First-principles data

TiO2 (anatase, 16 f.u.) with Al on 1 of the Ti sites and 1 Li in interstitial positions (most favorable arrangement found, no external stress) was studied in LDA (remark: the same calculation in r2SCAN+rVV10 missed its lab check; the rutile cell can't hold a distortion that may lower it; these methods wrongly put other TiO2 phases below rutile), where its energy difference ΔE relative to the rutile structure equals -41.4 meV per formula unit.
Within scalar-relativistic r2SCAN, a neutral Rh atom interacting with a neutral Cs atom in vacuum (lowest state identified, spin-unrestricted SCF) is found to have an expectation value of the total spin-squared operator S² at r = 0.8 Å of 2.01, an expectation value of the total spin-squared operator S² at r = 0.9 Å of 0.43, an expectation value of the total spin-squared operator S² at r = 1 Å of 0.00, an expectation value of the total spin-squared operator S² at r = 1.1 Å of 0.00, an expectation value of the total spin-squared operator S² at r = 1.2 Å of 0.00 and an expectation value of the total spin-squared operator S² at r = 1.3 Å of 0.00.
The reaction Si-O + NH3 → Si-NH2 + H-O of one molecule with one Si-O bond in amorphous SiOₓ with x = 1.75 (modelled as Si40O70) (at one 1.63 Å bond picked for a low transition state, with the attacked Si bonded to 4 O, and the leaving O to 2 Si at an angle of 137° to the bond) was studied in PBE0-D3(BJ) on r2SCAN+rVV10 geometries (remark: barely checked against measurements; the glass is a bond-switching model; probably about 0.2 eV too low, to judge by coupled cluster on molecules), where its transition state energy ETS (referenced to the free gas and pristine glass) equals 0.40 eV and its activation energy relative to the molecule's lowest-energy state next to the bond equals 1.00 eV.
Within r2SCAN+rVV10, the reaction Ru(tmm)(CO)3 → Ru(CO)3* + tmm* (Ru(tmm)(CO)3 = tricarbonyl(trimethylenemethane)ruthenium) at a full inhibitor layer of aniline (bound by aniline → C6H6N* + ½ H2; 5.4 per nm²), less one molecule per cell, on clean (111) surface of copper (slab cell with a surface area of 1.48 nm²) is found to have a shortest of the 4 reacting Ru–C distances at the transition state of 2.82 Å, a longest reacting Ru–C bond distance in the transition-state structure, of 4 of 3.92 Å and a reacting C–Cu bond distance at the saddle point of 3.06 Å.
Within r²SCAN, H in an interstitial position in diamond (C) (charge 0, D3d symmetry, atom: the defect's H, with 2 C as neighbours) is found to have an Einstein wavenumber ν̃_E in the stiffest direction with the remaining atoms held fixed of 2654 1/cm, a middle principal Einstein frequency of the atom with the rest of the lattice held fixed of 1050 1/cm and a lowest principal Einstein frequency of the atom with the rest of the lattice held fixed of 1046 1/cm.
a neutral Se atom interacting with a neutral Xe atom in vacuum (most stable electronic state found, E = 0 for the dissociated atoms) was studied in scalar-relativistic PBE0 (remark: not checked against measurements), where its interatomic potential energy U(r) at r = 2.2 Å equals 1.645 eV, its interatomic potential energy U(r) at r = 2.4 Å equals 0.825 eV, its interatomic potential energy U(r) at r = 2.6 Å equals 0.675 eV, its interatomic potential energy U(r) at r = 2.8 Å equals 0.452 eV, its interatomic potential energy U(r) at r = 3 Å equals 0.199 eV and its interatomic potential energy U(r) at r = 3.25 Å equals 0.060 eV.
Within r²SCAN, a Ga atom (bonded to 4 O; 2.71 Å from the defect) at interstitial H (charge -1; as H on metal; nearest metals In at 1.8 Å, In at 2.0 Å, Ga at 2.7 Å, Zn at 2.7 Å and Zn at 3.0 Å) in InGaZnO4 (amorphous) (remark: not checked against measurements; a learned potential made the glass; usually not the lowest form at this charge; includes a lasting rearrangement of the glass; without the cell's charged background, about 0.2 eV higher per unit of positive charge; with the core hole its sign may differ) is found to have a Ga 1s binding energy shift in the initial-state approximation, relative to the Ga mean in the pristine film of -0.32 eV and an initial-state Ga 1s core-level binding energy shift relative to the same atom in the defect-free structure of -0.01 eV.
The etch step (*O)2SiF2 + CH3F(g) → (*O)SiF3 + *OCH3 (CH3F breaking the Si-O back bond; once the site has reacted with 1 HF) on α-cristobalite SiO2(101) with 4.9 single silanols per nm² (1.63 nm² cell) was studied in r2SCAN+rVV10, where its slab HOMO energy vs. vacuum before the reaction step equals -8.20 eV, its vacuum-aligned LUMO level of the starting slab equals -1.59 eV and its transition-state shift in the cell's outward dipole moment, referenced to the surface before the step equals 0.29 e Å.
Within ωB97M-V//PBE0-D3(BJ), the gas-phase reaction Co(Me-amd)2 → Co(Me-amd) + Me-amd (Me-amd: N,N'-dimethylacetamidinate) (remark: not checked against measurements; a ground state's spin is unsure) is found to have a ΔH_rxn at 298 K of 395.8 kJ mol⁻¹.
Within ωB97M-V//ωB97X-D3(BJ), the gas-phase dissociative electron attachment e⁻ + TaF4(OtBu) → TaF4 + OtBu⁻ (remark: not checked against measurements) is found to have a thermochemical reaction threshold ΔE(0 K) of 3.00 eV.
a wurtzite Al0.86Sc0.14N(0001) film sandwiched between two Pt(111) electrodes under short-circuit boundary conditions (8 cation planes thick, ordered alloy with zigzag chains of the rarer cation, fcc Pt strained to fit the film, abrupt single-domain model, at the interface that the polarization points away from) was studied in r2SCAN+rVV10 (remark: not checked against measurements), where its number of contacts per unit area between film N and electrode Pt atoms equals 11.5 per nm², its shortest contact distance between film N and electrode Pt atoms equals 2.07 Å, its average N(film)–Pt(electrode) contact distance equals 2.13 Å, its number of contacts per unit area between film Sc and electrode Pt atoms equals 6.6 per nm², its shortest contact distance between film Sc and electrode Pt atoms equals 2.70 Å and its average Sc(film)–Pt(electrode) contact distance equals 3.28 Å.
breakdown of CCC already adsorbed on Al/Sc-terminated Al3Sc(111) into C2* and adsorbed C was studied in harmonic transition-state theory on r2SCAN+rVV10//rev-vdW-DF2 (remark: the same calculation in rev-vdW-DF2 missed its lab check on barriers), where its log10 k_fwd (s⁻¹) at 200 °C equals 3.5, its log10 k_fwd (s⁻¹) at 300 °C equals 5.2 and its log10 k_fwd (s⁻¹) at 400 °C equals 6.4.